Calculated properties

With PBEsol, we obtain for neutral antisite titanium on the strontium sublattice (TiSr) in SrPbTi2O6 (C2/m) (40-site supercell, all Δμ = 0 relative to the elemental phases) (remark: doubtful: it relaxed to a cell whose proportions differ from the given one's by over 8%) a defect formation enthalpy ΔHf of 1.7 eV.
Calculations on a neutral calcium vacancy defect (VCa) in SrCaSSe (R3m) (28-site supercell, all Δμ = 0 relative to the elemental phases) with MACE-MPA-0 (machine-learned potential) yield a defect formation enthalpy ΔHf of 5.0 eV.
With PBEsol, we obtain for a neutral silicon vacancy defect (VSi) (site 4 of 4) in GeSi7 (P2/c) (Si-rich limit, 32-atom supercell) a defect formation enthalpy ΔHf of 3.5 eV.
With r2SCAN, we obtain for a neutral bismuth vacancy defect (VBi) in Mg8Bi (I4/mmm) (Mg-rich limit, 72-atom supercell) a defect formation enthalpy ΔHf of 1.4 eV.
With vdW-DF-cx, we obtain for a neutral magnesium vacancy defect (VMg) (10-fold site) in Ba2Mg17 (R-3m) (Ba-rich limit, 38-atom supercell) (remark: doubtful: it includes the strain energy of another functional's geometry) a defect formation enthalpy ΔHf of 0.9 eV.
With HSE06, we obtain for a neutral Au-on-Rh antisite in Sc3RhAu2 (P4/mmm) (24-atom cell, from the pure elements) (remark: doubtful: it includes the strain energy of another functional's geometry) a defect formation enthalpy ΔHf of 1.0 eV.
Calculations on a neutral hafnium self-interstitial (Hf_i) in La4HfZrO10 (Amm2) (48-site supercell, all Δμ = 0 relative to the elemental phases) with r2SCAN+D3(BJ) yield a defect formation enthalpy ΔHf of 1.9 eV.
With PBEsol, we obtain for a neutral Ni vacancy in Ni3N (P6322) (24-atom cell, N-rich) a defect formation enthalpy ΔHf of 0.9 eV.
With r2SCAN+D3(BJ), we obtain for a neutral tellurium vacancy defect (Va_Te) in V3Te2 (I4/mmm) (Te-rich limit, 25-atom supercell) a defect formation enthalpy ΔHf of 1.3 eV.
Calculations on a neutral Sc vacancy (site 1 of 2) in Sc8InS4 (I4/m) (26-atom cell, from the pure elements) with PBEsol yield a defect formation enthalpy ΔHf of 2.0 eV.
Calculations on a neutral strontium vacancy defect (VSr) (site 2 of 2) in Sr3FeCu2O9 (P-3) (45-site supercell, all Δμ = 0 relative to the elemental phases) with LDA (remark: doubtful: it includes the strain energy of another functional's geometry) yield a defect formation enthalpy ΔHf of 10.4 eV.
Calculations on a neutral scandium vacancy defect (VSc) in YSc2Al3N6 (P-3m1) (48-site supercell, all Δμ = 0 relative to the elemental phases) with PBEsol yield a defect formation enthalpy ΔHf of 9.4 eV.
Calculations on a neutral Sn interstitial in Sn2HfSiO6 (R3) (40-atom cell, from the pure elements) with LDA (remark: doubtful: it includes the strain energy of another functional's geometry) yield a defect formation enthalpy ΔHf of 1.9 eV.
Calculations on a neutral sulfur vacancy defect (VS) (site 2 of 2) in La6SiP2S3 (C2/m) (36-site supercell, all Δμ = 0 relative to the elemental phases) with LDA (remark: doubtful: it includes the strain energy of another functional's geometry) yield a defect formation enthalpy ΔHf of 5.1 eV.
With HSE06, we obtain for a neutral titanium vacancy defect (VTi) in MgTi2Rh3 (P4/mmm) (24-site supercell, all Δμ = 0 relative to the elemental phases) (remark: doubtful: it includes the strain energy of another functional's geometry) a defect formation enthalpy ΔHf of 2.4 eV.
Calculations on a neutral Cs vacancy in Cs2AsBr5 (I4mm) (32-atom cell, from the pure elements) with mBEEF (remark: doubtful: it includes the strain energy of another functional's geometry) yield a defect formation enthalpy ΔHf of 4.9 eV.